Simulation summary

Mg at the (10-13)[1-210] symmetric tilt grain boundary in hcp Ru, substitutional at Ru site, 2.25 solute atoms/nm² by r2SCAN + Landauer transport (remark: this method missed its lab check on pure metals' clean boundaries; may not be converged) → change in specific resistance relative to the clean grain boundary 0.191 fΩ m², RA product 0.509 fΩ m², mean electron reflectivity 47.2 %, ballistic Landauer conductance per unit area 0.9275 ×10¹⁵ S/m²
MgZnSe2 (space group P-4m2), Sn on Mg's site, an ordered alloy by HSE → ZPL for capture of a valence-band hole (initial charge state +1) 1.51 eV, relaxation energy for hole capture in charge state +1 0.60 eV, mean phonon energy Eph for capture of a hole by the +1 charge state 22 meV, lower-bound estimate of the Huang–Rhys parameter S for hole trapping in charge state +1 26.9, classical activation barrier to radiationless hole capture at a centre of charge +1 0.34 eV, PL peak position for radiative hole capture by the +1 charge state 0.90 eV
H3PO4-mediated cleavage of the Si(CH3)2-O Si-O bond in ring Si(CH3)2O(SiH2O)2 (low-k organosilicate cluster model), in water, explicit solvation by 3 extra waters, 1 molar etchant, direct channel, not via an adduct by r2SCAN-D4/SMD//B3LYP-D4 (remark: this method missed its lab check) → ΔG‡(25 °C, largest rise from reactants or any earlier minimum) 93.2 kJ/mol, common logarithm of the transition-state theory (TST) rate per bond per second in 1 molar etchant at 25 °C -3.5
bare monoclinic ZrO2(001), etch step CF4(g) → CF3 (on 1 O and 1 Zr) + F (on 2 Zr) (CF4 breaking its C-F bond), 1.07 nm² cell by HSE06-D3(BJ)//r2SCAN+rVV10 (remark: not checked against measurements; the surface is metastable, as it has a lower form) → binding energy of the reactant to the surface (negative if bound) -0.25 eV, E(product) − E(separated reactants) -3.02 eV
amorphous SiO2 surface with 1.4 free OH/nm², etch step (*O)2SiF2 + HF(g) + NH3(g) → (*O)SiF3 + *OH + NH3(g) (HF breaking the Si-O back bond, with NH3 as the proton's relay; once the site has reacted with 1 HF), at the silicon atom that originally has 1.58 and 1.58 Å Si-F bonds and 1.59 and 1.61 Å Si-O bonds, losing the 1.59 Å bond, 1.45 nm² per cell by RPBE//r2SCAN+rVV10 (remark: not checked against measurements; one patch of a glass that a learned potential made; one site of one small amorphous model; the surface is metastable, as it has a lower form) → coadsorption energy E_coads of both reactant molecules (negative = bound) -0.81 eV
β-ZrF4(100) surface, ligand transfer F* + Al(CH3)3 → CH3* + AlF(CH3)2, which hands CH3 to a top Zr atom (originally bonded to 6 F; already with 1 CH3 in place of as many F), lateral cell area of 1.54 nm² by rev-vdW-DF2//r2SCAN+rVV10 (remark: not checked against measurements; the product has a lower form) → energy of the separated products relative to the separated reactants 0.82 eV, E_des of the gaseous product 1.26 eV
iodine transfer from adsorbed Ta(NH)I4 to the N-terminated ε-TaN(10-11) surface to form adsorbed Ta(NH)I3 by harmonic transition-state theory on optB88-vdW//rev-vdW-DF2 (remark: the same calculation in rev-vdW-DF2 missed its lab check on barriers; a pose with a barely broken bond is lower) → lg(k_rev/s⁻¹) at 300 °C, site-normalised, unit coverages 8.3
niobium disilicide (space group P6222), rhodium incorporated on the silicon sublattice by r²SCAN (remark: not checked against measurements) → solution energy of Rh relative to bulk Rh and bulk Si 1.16 eV
amorphous 10:1:1 indium-gallium-zinc oxide, hydroxyl's O at interstitial H (charge +1) by r2SCAN with a full core hole (remark: such values missed their lab check; a learned potential made the glass; some sites aren't minima in HSE06; some sites include a lasting rearrangement of the glass) → shift of the O K-edge absorption onset relative to the same atom without the defect, mean over the 6 sites bonded to 2 In 1.86 eV, O K-edge XANES onset energy shift with respect to the same atom in the defect-free host, averaged over the 7 sites where the absorber is bonded to 2 In and 1 Zn 2.12 eV, shift of the O K-edge absorption onset relative to the same atom without the defect, mean over the 13 sites bonded to 3 In 1.97 eV, first-moment (centroid) shift ΔE of the O K-edge absorption versus the same atom in the defect-free host, mean for 28 sites 1.01 eV, lowest value over 28 sites of the oxygen K-edge X-ray absorption centroid shift, referenced to the same atom without the defect 0.57 eV, O K-edge absorption centroid shift relative to the same atom without the defect, maximum over 28 sites 1.58 eV
adsorbate-free Co(0001), reaction BCl3 → BCl2* + Cl* (dissociative adsorption), 0.84 nm² slab cell by r2SCAN+rVV10 → TS bond length of the B–Cl bond that is cleaved 2.05 Å, minimum possible magnitude of the imaginary frequency at the saddle point 92 cm^-1
clean β-Ga2O3(010) surface, surface Ga atom (bonded to 3 O, and to O of the adsorbate; 0.2 Å below the adsorbate-free surface's top heavy atom) beside intact adsorbed MoO2Cl2, θ = 0.73 nm⁻² by r2SCAN ΔSCF on r2SCAN+rVV10 geometries (remark: its lab check passed, but had no case like this; the surface is metastable, as it has a lower form; at best metastable, as a reacted form is lower) → Ga 2p3/2 binding energy shift relative to the substrate peak -0.39 eV, initial-state contribution to the Ga 2p3/2 core-level shift relative to the substrate peak -0.35 eV, Ga 2p3/2 XPS shift due to final-state effects, measured from the substrate's own peak -0.04 eV
the gas-phase protolysis Nb((CH3)3CN)(N(CH3)2)3 + (CH3)3CNH2 → Nb((CH3)3CNH)((CH3)3CN)(N(CH3)2)2 + HN(CH3)2 by r2SCAN-D4//ωB97X-D3(BJ) (remark: the same calculation in ωB97M-V missed its lab check on activation energies) → enthalpy barrier at 298 K with respect to the free reactants on the singlet potential energy surface 8.9 kJ/mol
platinum (space group Fm-3m), step edge parallel to [011] between (100) terraces, no reconstruction, monolayer-high, from the (5 -1 1) vicinal surface with 6.9 Å wide terraces by GGA-PBEsol (remark: such dipoles came out smaller than the few measured ones) → electric dipole moment of one repeat length of step (positive for work function change ΔΦ < 0) 0.051 D
gaseous SnMe(OMe)2, name: dimethoxo(methyl)tin by G0W0@ωB97X-D3(BJ)//ωB97X-D3(BJ) (remark: not checked against measurements) → ionisation energy of occupied level 7, counted from the highest, degenerate levels grouped 12.1 eV, ionisation energy of occupied level 8, counted from the highest, degenerate levels grouped 12.7 eV, ionisation energy of occupied level 9, counted from the highest, degenerate levels grouped 14.2 eV, ionisation energy of occupied level 10, counted from the highest, degenerate levels grouped 14.5 eV, ionisation energy of occupied level 11, counted from the highest, degenerate levels grouped 14.8 eV, ionisation energy of occupied level 12, counted from the highest, degenerate levels grouped 15.2 eV
Si3N4 (amorphous, surface NH2: 4.3 nm⁻², surface NH: 4.3 nm⁻²), etch step (*N)2(*NH)Si(NH2) + HF(g) + H2O(g) → (*N)2(*NH)SiF + H2O(g) + NH3(g) (HF replacing NH2, with H2O as the proton's relay), Si center with Si-N distances of 1.71, 1.71, 1.81 and 1.85 Å before reaction, 1.71 Å bond cleaved, 1.16 nm² simulation cell by rev-vdW-DF2//r2SCAN+rVV10 (remark: r2SCAN+rVV10 missed its lab check on barriers; a higher saddle may lie on the way; its edge-sharing tetrahedra may be unusually reactive; one patch of a glass that a learned potential made; one site of one small amorphous model; the saddle covers only part of the step; the surface is metastable, as it has a lower form) → reaction barrier measured from the adsorbed initial state 1.11 eV, barrier height relative to the separated reactants -0.57 eV, backward activation energy Ea,b (adsorbed products as reference) 1.31 eV
zinc-blende ZnS (space group F-43m), nitrogen incorporated on the sulfur sublattice, total spin moment of 1 μB in the 0 charge state and 0 μB in the -1 charge state by HSE (remark: from an extrapolated curve; such values missed their lab check) → reorganisation energy λ for q = 0, starting at the q = -1 equilibrium geometry 0.45 eV
amorphous In-Ga-Zn oxide (In:Ga:Zn = 2:1:2), In atom (bonded to 5 O; to 6 O without the defect; 2.35 Å from the defect) at an O vacancy (charge +2; the missing O was bonded to 3 In; nearest metals In at 2.3 Å, In at 2.4 Å, In at 2.5 Å, Zn at 3.2 Å and In at 3.4 Å) by LAK on r2SCAN geometries (remark: such values missed their lab check, which had only other elements; a learned potential made the glass; includes a lasting rearrangement of the glass) → quadrupole coupling constant C_Q of ¹¹⁵In 138 MHz
gaseous SeH(OtBu), name: (tert-butoxo)hydridoselenium by G0W0@ωB97X-D3(BJ)//ωB97X-D3(BJ) (remark: not checked against measurements) → ionisation energy of occupied level 12, counted from the highest, degenerate levels grouped 22.1 eV, ionisation energy of occupied level 13, counted from the highest, degenerate levels grouped 22.6 eV, ionisation energy of occupied level 14, counted from the highest, degenerate levels grouped 22.6 eV, ionisation energy of occupied level 15, counted from the highest, degenerate levels grouped 25.3 eV, ionisation energy of occupied level 16, counted from the highest, degenerate levels grouped 31.0 eV
zinc-blende GaAs (space group F-43m), Si on As's site next to a vacancy of Ga, in its lowest form at each charge by HSE (remark: the pair may not be bound; a charge isn't stable at this strain) → (-2/-3) transition level above the valence band maximum under +2% biaxial (001) in-plane strain, for the lowest-energy orientation 1.020 eV
V_Si(H)_3 complex in the near-interface region of Si3N4 on Si(001), at a depth of 1.2 Å in the Si from interface 1 by HSE (remark: one site in one model; its depth differs with its charge) → total spin moment in charge state +1 0.00 μ_B
step acac + O → CH3C(O)CHC(CH2)O + OH with all species adsorbed on rhodium (100), acac: acetylacetonate by harmonic transition-state theory on r2SCAN+rVV10//rev-vdW-DF2 (remark: the same calculation in rev-vdW-DF2 missed its lab check on barriers) → log10 k_fwd (s⁻¹ per site, unit coverages) at 200 °C 3.8, log10 k_fwd (s⁻¹ per site, unit coverages) at 300 °C 5.2, log10 k_fwd (s⁻¹ per site, unit coverages) at 400 °C 6.2, lg(k_rev/s⁻¹) at 300 °C, site-normalised, unit coverages 1.6
SiHCl3 adsorbed on Si-terminated MnP-type RhSi(011) (axes b < a < c) precovered with 3.8 CH2CHCH2 per nm², simulation cell of 1.58 nm² in the surface plane by optB88-vdW//rev-vdW-DF2 (remark: the same calculation in rev-vdW-DF2 missed its lab check on clean surfaces; the layer has a lower arrangement that the search missed; it binds differently on the clean surface) → ΔE_ads relative to the clean surface (positive = weaker adsorption) -0.10 eV
amorphous InGaZnO4 with 6.9 OH per nm², C atom (bonded to 2 H, N and C; C-N 1.45 Å, C-C 1.53 Å; one of 2 alike) of intact adsorbed SiH2(NEt2)2, coverage 0.43 per nm² by PBEsol ΔSCF on r2SCAN+rVV10 geometries (remark: its lab check passed, but had no case like this; one small patch, and a learned potential made the glass; the surface is metastable, as it has a lower form; at best metastable, as a reacted form is lower; a bond of the surface opens) → EB(C 1s) (adsorbate-free surface E_vac = 0, calibrated to one experimental line) 290.23 eV
transition state of the gas-phase protolysis Rh(C2H4)2Cp + CH3C(O)OH → Rh(CH3C(O)O)(C2H4)2 + CpH, on the singlet surface by ωB97X-D3(BJ) → d(Rh–C) of the breaking bond 2.30 Å, MBO of the breaking Rh–C bond 0.75, d(H–O) of the breaking bond 1.26 Å, MBO of the breaking H–O bond 0.42, bond-forming Rh···O distance 2.11 Å, Mayer bond index for the forming Rh-O bond 0.36
O interstitial near the interface of a-Al2O3 and the (-201) face of β-phase Ga2O3, 4.2 Å into the β-Ga2O3 from interface 1, bonded to 2 O at charge +2, bonded to 3 Ga at charge -2 by HSE (remark: one site in one model; its depth differs with its charge; this method missed its lab check; includes rebonding) → vertical level above valence band of β-Ga2O3 (charge +1 to 0) 3.34 eV, reorganisation energy released in charge state 0 after vertical charge transition from +1 1.90 eV, ΔQ (+1/0) 12.0 amu^½ Å
amorphous 5:1:3 indium-gallium-zinc oxide, O atom (bonded to 2 In, 1 Ga and 1 Zn; 2.57 Å from the defect) at an O vacancy with one H 3.8 Å away (charge -1; as H on metal; the missing O was bonded to 1 Ga and 2 Zn; the metals nearest to the vacant site are In at 1.6 Å, In at 1.8 Å, Zn at 1.9 Å, Zn at 3.5 Å and In at 3.6 Å) by HSE06 on r2SCAN geometries (remark: such values missed their lab check; a learned potential made the glass; it may ionize in a larger cell; metals trap two of the electrons, and in HSE06 such forms are almost never as stable as charge +1) → ¹⁷O quadrupolar coupling constant C_Q 2.35 MHz
titanium disilicide (space group Cmcm), cleavage along the (100) plane, C49 structure, axes a < c < b, cut through an atomic plane whose atoms are split between the two faces, 1 Ti + 1 Si per cell outermost on one face and 1 Ti + 3 Si per cell on the other by r²SCAN (remark: not checked against measurements; r2SCAN probably overstates the clean faces' magnetism) → Griffith work of fracture after relaxation in a 1×1 in-plane cell (both fracture surfaces together) 4.09 J/m2
PtAl2 (space group Fm-3m), Bi on Pt's site, rich limits set by the pure elements or spontaneous vacancies, ignoring other compounds by PBEsol on r2SCAN geometries (remark: not checked against measurements) → heat of solution of bulk bismuth at the Pt-rich limit 3.10 eV, heat of solution of bulk bismuth at the Al-rich limit 0.50 eV
Si2Cl6 adsorbed on the Si-terminated TaSi2(10-12) surface pre-covered by 5.2 I nm⁻², simulation cell of 1.53 nm² in the surface plane by r2SCAN+rVV10//rev-vdW-DF2 (remark: the same calculation in rev-vdW-DF2 missed its lab check on clean surfaces) → chemisorption or physisorption energy (negative if bound) -0.60 eV, ΔE_ads relative to the clean surface (positive = weaker adsorption) -0.06 eV
amorphous In-Zn oxide (In:Zn = 1:3), Zn atom (bonded to 3 O; to 4 O without the defect; 2.20 Å from the defect) at an O vacancy with one H 2.2 Å away (charge -1; as H on metal; the missing O was bonded to 1 In and 3 Zn; the metals nearest to the vacant site are Zn at 1.6 Å, In at 1.9 Å, Zn at 2.1 Å, Zn at 2.2 Å and Zn at 3.2 Å) by r²SCAN (remark: not checked against measurements; a learned potential made the glass; the structure isn't a minimum in HSE06; it may ionize in a larger cell; metals trap two of the electrons, and in HSE06 such forms are almost never as stable as charge +1; without the cell's charged background, about 0.2 eV higher per unit of positive charge; with the core hole its sign may differ) → initial-state Zn 1s core-level binding energy shift relative to the Zn average in the defect-free film 0.70 eV, initial-state ΔBE(Zn 1s) vs. the same atom without the defect 0.63 eV
H3PO4-mediated Si–O bond scission in the SiO2 model cluster Si(OH)3-OSi(OH)2F in water, 3 additional explicit water molecules, 1 M etchant, associative mechanism by B3LYP-D4/C-PCM (remark: this method missed its lab check) → Gibbs energy change at 25 °C on going from the structure at the foot of the ωB97M-V barrier to the one at its top 60.2 kJ/mol
an O dangling bond (backed by one Si) with added F near the interface of SiO2 on Si(001) (model 2), 3.8 Å into the amorphous SiO2 from interface 2 by r²SCAN (remark: one site in one model; its depth differs with its charge; the site was built around H, so may be tight; a lower structure may be missing; the passivant doesn't stay bonded at the defect; the defect moves or rebonds away from this site; not checked against measurements) → energy gained by binding F, relative to interstitial F 5.4 Å into a-SiO2, for EF at the Si valence-band edge -0.01 eV, F dissociation energy to an interstitial site 5.4 Å into a-SiO2, EF at the silicon midgap (positive if bound) -0.39 eV, fluorine binding energy relative to the interstitial 5.4 Å inside amorphous SiO2, with the Fermi level at the silicon conduction band minimum (positive if bound) -0.77 eV